First-principles data

At the optB88-vdW level, the (001) surface of rock-salt ZrN [Fm-3m] (9.1 Å film) shows a work function φ of 2.48 eV. In the lab, ZrN (Fm-3m) shows a work function of 3.9 eV.
At the LDA level, the (11-20) surface of Ni2SeS [P-6m2] (7.1 Å film) shows a work function φ of 4.96 eV.
At the PBEsol level, the (010) facet of TaAl intermetallic [Cmmm, No. 65] (t$_{film}$ = 6.3 Å) shows a work function φ of 4.15 eV.
According to PBEsol, the (111) facet of fcc Al (t$_{film}$ = 20.9 Å) has a work function φ of 4.11 eV. In experiments on it, the work function is 4.24 eV (fcc, single crystal, (111) face).
At the PBEsol level, the (11$\bar{2}$0) facet of MnBi intermetallic [P6$_{3}$/mmc, No. 194] (t$_{film}$ = 6.2 Å) shows a work function φ of 4.02 eV.
At the PBEsol level, the (001) facet of tantalum niobium carbide Ta$_{2}$NbC$_{3}$ [Immm, No. 71] (t$_{film}$ = 9.4 Å) shows a work function φ of 4.11 eV.
According to PBEsol, the (001) facet of fcc Cu (t$_{film}$ = 5.4 Å) has a work function φ of 4.77 eV. Measurements on it find a work function of 4.6 eV (single crystal, (001) face).
According to PBE, a (10-11) film of Sb (about 11 Å thick, with In for the outermost Sb) (remark: doubtful: a label or description may not fit the structure that was computed) has a work function φ of 3.60 eV.
At the PBE level, the (11$\bar{2}$0) facet of CoCuSn intermetallic [P6$_{3}$/mmc, No. 194] (t$_{film}$ = 6.4 Å) shows a work function φ of 4.43 eV.
According to PBEsol, the (10-10) surface of CoAgSb2 [P-3m1] (10.4 Å film) has a work function φ of 4.51 eV.
At the r²SCAN level, the (010) facet of TaW$_{6}$ intermetallic [Fmmm, No. 69] (t$_{film}$ = 9.0 Å) shows a work function φ of 4.86 eV.
According to rSCAN, the (100) surface of Hf4AgIn [C2/m] (17.5 Å film) has a work function φ of 3.95 eV.